Calculated properties

At the scalar-relativistic ωB97M-V level, an isolated neutral P–Hg atom pair (lowest electronic state found, relative to the separate atoms) (remark: not checked against measurements) shows a V(r = 0.6 Å) of 966.5 eV, a V(r = 0.7 Å) of 579.7 eV, a V(r = 0.8 Å) of 356.4 eV, a V(r = 0.9 Å) of 220.4 eV, a V(r = 1 Å) of 137.6 eV and a V(r = 1.1 Å) of 87.36 eV.

At the scalar-relativistic LDA level, an isolated neutral Ne–Ta atom pair (lowest electronic state found, relative to the separate atoms) (remark: not checked against measurements; lacks spin-orbit coupling, which matters here) shows a V(r = 2.4 Å) of 0.102 eV, a V(r = 2.6 Å) of 0.026 eV, a V(r = 2.8 Å) of -0.013 eV and a V(r = 3 Å) of -0.032 eV.

At the scalar-relativistic Hartree-Fock level, an isolated neutral Ge–Ba atom pair (lowest electronic state found, relative to the separate atoms) (remark: not checked against measurements) shows a V(r = 0.3 Å) of 10449.9 eV, a V(r = 0.35 Å) of 7093.5 eV, a V(r = 0.4 Å) of 4930.2 eV, a V(r = 0.45 Å) of 3467.1 eV, a V(r = 0.5 Å) of 2520.8 eV and a V(r = 0.6 Å) of 1429.6 eV.

According to scalar-relativistic MP2, an isolated pair of neutral Mg and Cd atoms (lowest electronic state found, relative to the separate atoms) (remark: not checked against measurements) has a V(r = 1.8 Å) of 5.554 eV, a V(r = 2 Å) of 2.986 eV, a V(r = 2.2 Å) of 1.585 eV, a V(r = 2.4 Å) of 0.814 eV, a V(r = 2.6 Å) of 0.394 eV and a V(r = 2.8 Å) of 0.168 eV.

At the scalar-relativistic PBE0 level, an isolated pair of neutral Rh and Re atoms (lowest electronic state found, relative to the separate atoms) (remark: not checked against measurements) shows a V(r = 0.9 Å) of 390.2 eV and a V(r = 1 Å) of 232.6 eV.

According to scalar-relativistic PBE0, an isolated pair of neutral Ga and Ru atoms (lowest electronic state found, relative to the separate atoms) (remark: not checked against measurements) has a V(r = 2.2 Å) of -1.957 eV.

At the scalar-relativistic r²SCAN level, an isolated pair of neutral Hf and W atoms (lowest electronic state found, relative to the separate atoms) (remark: not checked against measurements; lacks spin-orbit coupling, which matters here) shows a V(r = 1.8 Å) of 0.921 eV, a V(r = 2 Å) of -2.163 eV and a V(r = 2.2 Å) of -2.918 eV.

According to scalar-relativistic CCSD(T), an isolated pair of neutral Mg and Cl atoms (lowest electronic state found, relative to the separate atoms) (remark: not checked against measurements) has a V(r = 0.9 Å) of 81.28 eV, a V(r = 1 Å) of 56.56 eV, a V(r = 1.1 Å) of 39.62 eV, a V(r = 1.2 Å) of 26.99 eV, a V(r = 1.3 Å) of 17.40 eV and a V(r = 1.4 Å) of 10.39 eV.

At the scalar-relativistic Hartree-Fock level, an isolated neutral Sn–Lu atom pair (lowest electronic state found, relative to the separate atoms) (remark: not checked against measurements) shows a V(r = 0.9 Å) of 426.4 eV, a V(r = 1 Å) of 271.1 eV, a V(r = 1.1 Å) of 178.3 eV, a V(r = 1.2 Å) of 119.5 eV, a V(r = 1.3 Å) of 80.79 eV and a V(r = 1.4 Å) of 54.80 eV.

According to scalar-relativistic MP2, an isolated pair of neutral Pd and Pb atoms (lowest electronic state found, relative to the separate atoms) (remark: not checked against measurements; lacks spin-orbit coupling, which matters here) has a V(r = 1.2 Å) of 134.0 eV, a V(r = 1.3 Å) of 86.82 eV, a V(r = 1.4 Å) of 55.51 eV, a V(r = 1.5 Å) of 34.73 eV, a V(r = 1.6 Å) of 20.78 eV and a V(r = 1.8 Å) of 5.887 eV.

According to scalar-relativistic ωB97M-V, an isolated neutral Ti–As atom pair (lowest electronic state found, relative to the separate atoms) (remark: not checked against measurements) has a V(r = 0.25 Å) of 7868.6 eV, a V(r = 0.3 Å) of 5114.4 eV, a V(r = 0.35 Å) of 3520.3 eV, a V(r = 0.4 Å) of 2508.6 eV, a V(r = 0.45 Å) of 1751.7 eV and a V(r = 0.5 Å) of 1248.5 eV.

At the scalar-relativistic MP2 level, an isolated neutral Ba–Tl atom pair (lowest electronic state found, relative to the separate atoms) (remark: not checked against measurements; lacks spin-orbit coupling, which matters here) shows a V(r = 2 Å) of 9.503 eV, a V(r = 2.2 Å) of 4.712 eV, a V(r = 2.4 Å) of 2.061 eV, a V(r = 2.6 Å) of 0.673 eV and a V(r = 2.8 Å) of 0.004 eV.

According to scalar-relativistic MP2, an isolated neutral K–Fe atom pair (lowest electronic state found, relative to the separate atoms) (remark: not checked against measurements) has a V(r = 0.5 Å) of 951.8 eV, a V(r = 0.6 Å) of 528.5 eV, a V(r = 0.7 Å) of 286.8 eV, a V(r = 0.8 Å) of 164.5 eV, a V(r = 0.9 Å) of 100.6 eV and a V(r = 1 Å) of 64.17 eV.

According to scalar-relativistic Hartree-Fock, an isolated neutral Li–Ta atom pair (lowest electronic state found, relative to the separate atoms) (remark: not checked against measurements; lacks spin-orbit coupling, which matters here) has a V(r = 2.2 Å) of 0.219 eV.

At the scalar-relativistic PBE0 level, an isolated neutral Xe–Ta atom pair (lowest electronic state found, relative to the separate atoms) (remark: not checked against measurements) shows a V(r = 0.4 Å) of 8450.7 eV, a V(r = 0.45 Å) of 5837.9 eV, a V(r = 0.5 Å) of 4169.3 eV, a V(r = 0.6 Å) of 2285.7 eV, a V(r = 0.7 Å) of 1311.0 eV and a V(r = 0.8 Å) of 779.8 eV.

At the scalar-relativistic MP2 level, an isolated neutral Na–I atom pair (lowest electronic state found, relative to the separate atoms) (remark: not checked against measurements) shows a V(r = 1.2 Å) of 43.32 eV, a V(r = 1.3 Å) of 29.61 eV, a V(r = 1.4 Å) of 20.46 eV, a V(r = 1.5 Å) of 14.01 eV, a V(r = 1.6 Å) of 9.260 eV and a V(r = 1.8 Å) of 3.008 eV.

According to scalar-relativistic ωB97M-V, an isolated neutral Li–Te atom pair (lowest electronic state found, relative to the separate atoms) (remark: not checked against measurements) has a V(r = 0.1 Å) of 10379.4 eV, a V(r = 0.125 Å) of 7170.9 eV, a V(r = 0.15 Å) of 5240.9 eV, a V(r = 0.2 Å) of 3121.0 eV, a V(r = 0.25 Å) of 1991.6 eV and a V(r = 0.3 Å) of 1321.2 eV.

According to scalar-relativistic LDA, an isolated pair of neutral Zn and Os atoms (lowest electronic state found, relative to the separate atoms) (remark: not checked against measurements; lacks spin-orbit coupling, which matters here) has a V(r = 1 Å) of 160.9 eV, a V(r = 1.1 Å) of 99.40 eV, a V(r = 1.2 Å) of 61.97 eV, a V(r = 1.3 Å) of 38.99 eV, a V(r = 1.4 Å) of 24.72 eV and a V(r = 1.5 Å) of 15.36 eV.

At the scalar-relativistic PBE0 level, an isolated neutral Al–Au atom pair (lowest electronic state found, relative to the separate atoms) (remark: not checked against measurements) shows a V(r = 0.25 Å) of 9630.2 eV, a V(r = 0.3 Å) of 6169.7 eV, a V(r = 0.35 Å) of 4154.6 eV, a V(r = 0.4 Å) of 2899.8 eV, a V(r = 0.45 Å) of 2068.3 eV and a V(r = 0.5 Å) of 1500.2 eV.

According to scalar-relativistic MP2, an isolated neutral Be–Ta atom pair (lowest electronic state found, relative to the separate atoms) (remark: not checked against measurements) has a V(r = 0.45 Å) of 638.3 eV, a V(r = 0.5 Å) of 464.8 eV and a V(r = 0.6 Å) of 261.8 eV.

At the scalar-relativistic LDA level, an isolated pair of neutral Lu and Au atoms (lowest electronic state found, relative to the separate atoms) (remark: not checked against measurements) shows a V(r = 1.6 Å) of 15.01 eV, a V(r = 1.8 Å) of 3.297 eV, a V(r = 2 Å) of -1.701 eV and a V(r = 2.2 Å) of -3.745 eV.

At the scalar-relativistic r²SCAN level, an isolated neutral Cr–Hg atom pair (lowest electronic state found, relative to the separate atoms) (remark: not checked against measurements) shows a V(r = 1.3 Å) of 50.86 eV, a V(r = 1.4 Å) of 34.27 eV, a V(r = 1.5 Å) of 23.33 eV, a V(r = 1.6 Å) of 15.85 eV, a V(r = 1.8 Å) of 6.902 eV and a V(r = 2 Å) of 2.755 eV.

At the scalar-relativistic ωB97M-V level, an isolated neutral O–Cr atom pair (lowest electronic state found, relative to the separate atoms) (remark: not checked against measurements) shows a V(r = 0.4 Å) of 816.7 eV, a V(r = 0.45 Å) of 591.4 eV, a V(r = 0.5 Å) of 426.6 eV, a V(r = 0.6 Å) of 220.3 eV, a V(r = 0.7 Å) of 116.2 eV and a V(r = 0.8 Å) of 63.30 eV.

According to scalar-relativistic PBE0, an isolated neutral O–S atom pair (lowest electronic state found, relative to the separate atoms) (remark: not checked against measurements) has a V(r = 0.35 Å) of 863.9 eV, a V(r = 0.4 Å) of 614.7 eV, a V(r = 0.45 Å) of 452.8 eV, a V(r = 0.5 Å) of 344.3 eV, a V(r = 0.6 Å) of 212.8 eV and a V(r = 0.7 Å) of 123.4 eV.

At the scalar-relativistic MP2 level, an isolated pair of neutral Cu and Rh atoms (lowest electronic state found, relative to the separate atoms) (remark: not checked against measurements) shows a V(r = 0.3 Å) of 8270.8 eV, a V(r = 0.35 Å) of 5556.3 eV, a V(r = 0.4 Å) of 3848.0 eV, a V(r = 0.45 Å) of 2758.5 eV, a V(r = 0.6 Å) of 1054.1 eV and a V(r = 0.7 Å) of 577.1 eV.

According to scalar-relativistic PBE0, an isolated neutral F–Sn atom pair (lowest electronic state found, relative to the separate atoms) (remark: not checked against measurements) has a V(r = 1.1 Å) of 43.04 eV, a V(r = 1.2 Å) of 23.72 eV, a V(r = 1.3 Å) of 11.70 eV, a V(r = 1.4 Å) of 4.380 eV, a V(r = 1.5 Å) of 0.007 eV and a V(r = 1.6 Å) of -2.527 eV.

At the scalar-relativistic ωB97M-V level, an isolated neutral He–Bi atom pair (lowest electronic state found, relative to the separate atoms) (remark: not checked against measurements; lacks spin-orbit coupling, which matters here) shows a V(r = 0.6 Å) of 176.4 eV, a V(r = 0.7 Å) of 109.7 eV, a V(r = 0.8 Å) of 70.04 eV, a V(r = 0.9 Å) of 45.22 eV, a V(r = 1 Å) of 29.46 eV and a V(r = 1.1 Å) of 19.40 eV.

At the scalar-relativistic CCSD(T) level, an isolated pair of neutral Be and W atoms (lowest electronic state found, relative to the separate atoms) (remark: not checked against measurements) shows a V(r = 0.45 Å) of 648.0 eV, a V(r = 0.5 Å) of 472.7 eV and a V(r = 0.6 Å) of 266.7 eV.

At the scalar-relativistic PBE0 level, an isolated pair of neutral Mo and Ba atoms (lowest electronic state found, relative to the separate atoms) (remark: not checked against measurements) shows a V(r = 2.4 Å) of 0.082 eV and a V(r = 2.6 Å) of -0.200 eV.

At the scalar-relativistic PBE0 level, an isolated neutral Ar–Os atom pair (lowest electronic state found, relative to the separate atoms) (remark: not checked against measurements; lacks spin-orbit coupling, which matters here) shows a V(r = 1.6 Å) of 10.96 eV, a V(r = 1.8 Å) of 4.907 eV, a V(r = 2 Å) of 2.396 eV, a V(r = 2.2 Å) of 1.286 eV, a V(r = 2.4 Å) of 0.690 eV and a V(r = 2.6 Å) of 0.399 eV.

At the scalar-relativistic ωB97M-V level, an isolated pair of neutral Xe and Pt atoms (lowest electronic state found, relative to the separate atoms) (remark: not checked against measurements; lacks spin-orbit coupling, which matters here) shows a V(r = 1.2 Å) of 140.0 eV, a V(r = 1.3 Å) of 89.66 eV, a V(r = 1.4 Å) of 57.51 eV, a V(r = 1.5 Å) of 36.74 eV, a V(r = 1.6 Å) of 23.20 eV and a V(r = 1.8 Å) of 8.534 eV.

At the scalar-relativistic ωB97M-V level, an isolated neutral Se–Pt atom pair (lowest electronic state found, relative to the separate atoms) (remark: not checked against measurements) shows a V(r = 0.8 Å) of 554.0 eV, a V(r = 0.9 Å) of 341.3 eV and a V(r = 1 Å) of 212.2 eV.